1. orthorhombic La-Pd-In compound LaPdIn4 (Cmcm): DFT (r2SCAN) ω_p (E ∥ a) 4.8 eV, b-axis plasma energy 3.4 eV, ω_p (E ∥ c) 4.1 eV
2. rhombohedral Li-Pb compound Li8Pb3 (R-3m): DFT (r2SCAN) ħω_p 4.0 eV, v_F,rms 0.79 ×10⁶ m/s, ħω_ln 12 meV, λ-weighted rms phonon frequency √⟨ω²⟩ 23 meV, Eliashberg function moment 2∫ω α²F(ω) dω 160 meV², phonon energy at 50% of the integrated e-ph coupling strength λ 7.8 meV
3. GaTi4N3 (P63/mmc): DFT (r2SCAN) ω_p (E ∥ a) 1.6 eV, ω_p (E ∥ c) 1.7 eV
4. orthorhombic lanthanum palladium copper germanide (La2PdCuGe4) (Amm2): DFT (r2SCAN) ω_p (E ∥ a) 3.5 eV, b-axis plasma energy 3.8 eV, ω_p (E ∥ c) 2.6 eV
5. orthorhombic Sr-Pd-Cd compound SrPdCd2 (Cmcm): DFT (r2SCAN) ω_p (E ∥ a) 4.6 eV, b-axis plasma energy 3.6 eV, ω_p (E ∥ c) 5.5 eV
6. EuSi2 (I41/amd): DFT-PBEsol spin-resolved plasma frequency ω_p (each spin) 1.8 eV, density of states at the Fermi level per spin 0.25 per eV per atom, EPC constant λ (each spin) 0.22, transport electron-phonon coupling constant for each spin channel 0.23
7. hexagonal hafnium copper silicide (Hf3Cu4Si2) (P-62m): PBEsol+SOC ω_p (E ∥ a) 2.3 eV, ω_p (E ∥ c) 2.3 eV
8. tetragonal lanthanum indium germanide (La2InGe2) (P4/mbm): DFT (r2SCAN) ħω_p 3.2 eV, v_F,rms 0.47 ×10⁶ m/s, ħω_ln 11 meV, λ-weighted rms phonon frequency √⟨ω²⟩ 13 meV, Eliashberg function moment 2∫ω α²F(ω) dω 90 meV², phonon energy at 50% of the integrated e-ph coupling strength λ 11 meV
9. TiTa5Ir2 (P-4m2): DFT (r2SCAN) ω_p (E ∥ a) 3.8 eV, ω_p (E ∥ c) 4.1 eV
10. LaNi (Cmcm): DFT (r2SCAN) ω_p (E ∥ a) 4.7 eV, b-axis plasma energy 3.4 eV, ω_p (E ∥ c) 5.3 eV
11. hexagonal La-Pd compound LaPd5 (P6/mmm): DFT (r2SCAN) ħω_p 4.0 eV, v_F,rms 0.31 ×10⁶ m/s, total density of states at E_F (spin up + spin down) 1.17 per eV per atom, Eliashberg coupling constant λ 0.70, transport e-ph coupling strength (λ_tr) 0.79, λ_tr-weighted median phonon energy 7.4 meV
12. ZrTiSbP (P63mc): DFT (r2SCAN) ħω_p 2.3 eV, v_F,rms 0.36 ×10⁶ m/s, ħω_ln 22 meV, λ-weighted rms phonon frequency √⟨ω²⟩ 27 meV, Eliashberg function moment 2∫ω α²F(ω) dω 100 meV², phonon energy at 50% of the integrated e-ph coupling strength λ 25 meV
13. inverse perovskite Sc3AlN: DFT (r2SCAN) ħω_p 3.1 eV, v_F,rms 0.36 ×10⁶ m/s, ħω_ln 30 meV, λ-weighted rms phonon frequency √⟨ω²⟩ 34 meV, Eliashberg function moment 2∫ω α²F(ω) dω 220 meV², phonon energy at 50% of the integrated e-ph coupling strength λ 28 meV
14. orthorhombic Nb-W compound NbW5 (Cmmm): DFT (r2SCAN) ħω_p 6.9 eV, v_F,rms 0.89 ×10⁶ m/s, ħω_ln 20 meV, λ-weighted rms phonon frequency √⟨ω²⟩ 22 meV, Eliashberg function moment 2∫ω α²F(ω) dω 95 meV², phonon energy at 50% of the integrated e-ph coupling strength λ 20 meV
15. CaNiGa2 (Cmcm): DFT (r2SCAN) ħω_p 5.0 eV, v_F,rms 0.63 ×10⁶ m/s, total density of states at E_F (spin up + spin down) 0.44 per eV per atom, Eliashberg coupling constant λ 0.39, transport e-ph coupling strength (λ_tr) 0.39, λ_tr-weighted median phonon energy 15 meV
16. tetragonal La-Au-In compound LaAu3In4 (P4/mmm): DFT (r2SCAN) ħω_p 5.4 eV, v_F,rms 0.79 ×10⁶ m/s, total density of states at E_F (spin up + spin down) 0.43 per eV per atom, Eliashberg coupling constant λ 0.57, transport e-ph coupling strength (λ_tr) 0.54, λ_tr-weighted median phonon energy 7.2 meV
17. tetragonal hafnium copper germanide (HfCuGe) (I4/mmm): PBEsol+SOC ω_p (E ∥ a) 4.4 eV, ω_p (E ∥ c) 3.8 eV
18. 3R-CaSi2 (R-3m): DFT (r2SCAN) ħω_p 2.1 eV, v_F,rms 0.37 ×10⁶ m/s, total density of states at E_F (spin up + spin down) 0.27 per eV per atom, Eliashberg coupling constant λ 0.14, transport e-ph coupling strength (λ_tr) 0.21, λ_tr-weighted median phonon energy 28 meV
19. tetragonal ordered Ta2W0.5Mo0.5 (P4/mmm): PBEsol+SOC ω_p (E ∥ a) 7.3 eV, ω_p (E ∥ c) 5.2 eV
20. tetragonal barium platinum germanide (BaPtGe3) (I4mm): DFT (r2SCAN) ħω_p 4.7 eV, v_F,rms 0.78 ×10⁶ m/s, total density of states at E_F (spin up + spin down) 0.30 per eV per atom, Eliashberg coupling constant λ 0.40, transport e-ph coupling strength (λ_tr) 0.39, λ_tr-weighted median phonon energy 16 meV
21. orthorhombic holmium vanadium boride (HoVB4) (Pbam): DFT-PBEsol ħω_p 1.8 eV, v_F,rms 0.27 ×10⁶ m/s, ħω_ln 41 meV, λ-weighted rms phonon frequency √⟨ω²⟩ 54 meV, Eliashberg function moment 2∫ω α²F(ω) dω 400 meV², phonon energy at 50% of the integrated e-ph coupling strength λ 44 meV
22. YTiPt6 (P4/mmm): DFT (r2SCAN) ħω_p 3.6 eV, v_F,rms 0.43 ×10⁶ m/s, total density of states at E_F (spin up + spin down) 0.43 per eV per atom, Eliashberg coupling constant λ 0.20, transport e-ph coupling strength (λ_tr) 0.19, λ_tr-weighted median phonon energy 13 meV
23. tetragonal Fe-Ir compound FeIr4 (I4/m): DFT-PBEsol spin-resolved plasma frequency ω_p (each spin) 3.0 eV, density of states at the Fermi level per spin 0.47 per eV per atom, EPC constant λ (each spin) 0.44, transport electron-phonon coupling constant for each spin channel 0.45
24. monoclinic palladium titanium sulfide (PdTi2S4) (C2/m): DFT (r2SCAN) ħω_p 2.0 eV, v_F,rms 0.35 ×10⁶ m/s, ħω_ln 16 meV, λ-weighted rms phonon frequency √⟨ω²⟩ 23 meV, Eliashberg function moment 2∫ω α²F(ω) dω 170 meV², phonon energy at 50% of the integrated e-ph coupling strength λ 15 meV
25. hexagonal calcium gold indium germanide (Ca3AuIn3Ge2) (P-62m): PBEsol+SOC ω_p (E ∥ a) 2.9 eV, ω_p (E ∥ c) 2.9 eV
26. trigonal hafnium niobium carbide (Hf2NbC3) (P-3m1): DFT (r2SCAN) ω_p (E ∥ a) 4.9 eV, ω_p (E ∥ c) 4.7 eV
27. maslovite (BiPtTe): PBEsol+SOC ħω_p 3.7 eV, v_F,rms 0.50 ×10⁶ m/s, total density of states at E_F (spin up + spin down) 0.51 per eV per atom, Eliashberg coupling constant λ 0.59, transport e-ph coupling strength (λ_tr) 0.56, λ_tr-weighted median phonon energy 7.5 meV
28. hexagonal rhodium tin boride (Rh6Sn5B2) (P-62m): DFT (r2SCAN) ħω_p 3.5 eV, v_F,rms 0.54 ×10⁶ m/s, ħω_ln 17 meV, λ-weighted rms phonon frequency √⟨ω²⟩ 25 meV, Eliashberg function moment 2∫ω α²F(ω) dω 120 meV², phonon energy at 50% of the integrated e-ph coupling strength λ 16 meV
29. Ta4AlC3 (P63/mmc): DFT (r2SCAN) ħω_p 3.5 eV, v_F,rms 0.42 ×10⁶ m/s, ħω_ln 24 meV, λ-weighted rms phonon frequency √⟨ω²⟩ 41 meV, Eliashberg function moment 2∫ω α²F(ω) dω 910 meV², phonon energy at 50% of the integrated e-ph coupling strength λ 20 meV
30. orthorhombic Ti3CAs (Cmcm): DFT (r2SCAN) ħω_p 3.1 eV, v_F,rms 0.33 ×10⁶ m/s, ħω_ln 30 meV, λ-weighted rms phonon frequency √⟨ω²⟩ 37 meV, Eliashberg function moment 2∫ω α²F(ω) dω 410 meV², phonon energy at 50% of the integrated e-ph coupling strength λ 31 meV
31. TaW3 (P4/mmm): DFT (r2SCAN) ħω_p 6.7 eV, v_F,rms 0.92 ×10⁶ m/s, total density of states at E_F (spin up + spin down) 0.32 per eV per atom, Eliashberg coupling constant λ 0.16, transport e-ph coupling strength (λ_tr) 0.16, λ_tr-weighted median phonon energy 20 meV
32. hexagonal Zr-Pt-Al compound ZrPtAl (P-62m): DFT (r2SCAN) ω_p (E ∥ a) 2.5 eV, ω_p (E ∥ c) 4.5 eV